{"compound": "gaseous Hf(CH2Ph)Cl3⁻", "system": "doublet, rearranged, anion of: (benzyl)trichlorohafnium", "method": "ωB97X-D3(BJ)", "Hirshfeld charge on the Hf atom [e]": 0.52, "least positive Hirshfeld charge on one Cl atom [e]": -0.32, "most positive Hirshfeld charge on one Cl atom [e]": -0.27, "Hirshfeld spin population on the Hf atom": 0.34, "lowest Hirshfeld spin population on one Cl atom": 0.02, "highest Hirshfeld spin population on one Cl atom": 0.03}
{"compound": "gaseous HfEt(NMe2)3⁻", "system": "doublet, anion of: tris(dimethylamido)(ethyl)hafnium", "method": "ωB97X-D3(BJ)", "remark": "the ion is at best metastable", "Hirshfeld charge on the Hf atom [e]": 0.48, "Hirshfeld charge on the ethyl ligand [e]": -0.34, "least positive Hirshfeld charge on one dimethylamido ligand [e]": -0.42, "most positive Hirshfeld charge on one dimethylamido ligand [e]": -0.31, "Hirshfeld spin population on the Hf atom": 0.67, "Hirshfeld spin population on the ethyl ligand": 0.04}